Crystal & Space group & Case & Functional & Remark & Result \\
\hline
PdBr3 & C2/m & - & rVV10 & - & cell volume per atom 27 A^3/atom \\
antiperovskite Ba$_3$SnO & Pm$\bar{3}$m & N on the O site, site fraction 1/8 & HSE & - & calculated energy gap between occupied and unoccupied states 0.000 eV \\
Ba$_5$Ag & P4/mmm & - & r²SCAN & - & cell volume per atom 55 A^3/atom \\
In$_4$NPAs$_2$ & Pm & Zn on the In site (site 1 of 4), site fraction 1/16 & HSE & - & energy of substitution 0.6 eV \\
Ta$_5$Te$_2$ & - & 2D sheet & r2SCAN+SOC & - & E$_{vac}$ − E$_F$ 3.8 eV \\
Ir$_3$Ni & P4/mmm & - & PET-OMat-S (machine-learned potential) & - & minimum optical phonon frequency ω$_{min}$ at the Γ point (imaginary modes negative) 99.66 cm^-1 \\
MgAg$_6$Al & P$\bar{6}$m2 & neutral vacant Ag site (site 2 of 2), 24-atom cell, chemical potentials of the pure elements & GGA-PBEsol & - & ΔE$_f$ 1.0 eV \\
Li$_4$Zn$_2$SiGeS$_8$ & C2 & - & GGA-PBEsol & - & cell volume per atom 19 A^3/atom \\
Ti$_4$C$_2$O & C2/m & - & MACE-MPA-0 (machine-learned potential) & - & cell volume per atom 11 A^3/atom \\
Cu3SbSe4 & I-42m & - & HSE & - & density of states within about 0.4 eV of the Fermi energy 0.046 states/eV per atom \\
InAl$_5$P$_4$As$_2$ & Pm & neutral vacant P site (site 3 of 4), 24-atom cell, chemical potentials of the pure elements & r²SCAN & - & ΔE$_f$ 3.2 eV \\
AuCu$_5$ & P$\bar{6}$2m & (10$\bar{1}$0) surface plane, slab thickness = 3.9 Å & r2SCAN+SOC & doubtful & density of states within about 0.2 eV of the Fermi energy 0.327 states/eV per atom \\
Y$_3$Rh$_2$AuIn$_3$ & P$\bar{6}$2m & Cd on the In site, with 11.1% cadmium & HISS & - & density of states within about 0.4 eV of the Fermi energy 0.495 states/eV per atom \\
Hf4Nb2Al3C3 & C2/c & neutral C-on-Al antisite (site 1 of 2), 24-atom cell, from the pure elements & HSE & doubtful: it includes the strain energy of another functional's geometry & ΔE$_f$ 3.6 eV \\
Hf2RuSi2 & P4/mbm & (100) surface, 9.4 Å film & TM & - & E$_{vac}$ − E$_F$ 4.2 eV \\
Rb2NaTiF6 & Fm-3m & O substituting for F, 1 in 24 & GGA-PBEsol & - & density of states within about 0.4 eV of the Fermi energy 0.353 states/eV per atom; spin polarization ratio near the Fermi energy 91.47 %; net spin magnetic moment per cell 3 μ_B; highest spin moment of any atom 0.690 μ_B \\
Ti2Si3C5 & I-4m2 & Hf substituting for Ti, 1 in 10 & GGA-PBEsol & doubtful: the cell isn't fully relaxed & energy of substitution 0.1 eV \\
Ga$_2$Al$_3$O$_8$ & C2/m & (100) surface plane, slab thickness = 9.0 Å & OFR2 & doubtful: it includes the strain energy of another functional's geometry & surface formation energy 1.1 J m-2 \\
K$_2$PbSnAs$_2$ & P3m1 & - & BLYP & without LO-TO splitting & top zone-centre optical mode 184 cm^-1 \\
Ti$_6$AlGaC & F$\bar{4}$3m & - & mBEEF & - & cell volume per atom 15 A^3/atom \\
In$_3$GaSe$_4$ & P$\bar{1}$ & - & rVV10 & - & unit-cell parameter a 4.053 angstrom; cell length b 7.038 angstrom; c lattice constant 17.07 angstrom \\
CdVO$_3$ & Pnma & - & BEEF-vdW & - & highest spin moment of any atom 0.967 μ_B \\
rhombohedral bismuth ferrite & - & Pt on the Fe site, site fraction 1/8 & PBEsol+DMFT & - & largest long-lived d-shell local moment in the paramagnetic state 4.695 μ_B; largest instantaneous d-shell magnetic moment 4.723 μ_B \\
RhCu$_2$In & I$\bar{4}$m2 & - & DFT-LDA & doubtful: it includes the strain energy of another functional's geometry & E$_{form}$ -0.1 eV/atom \\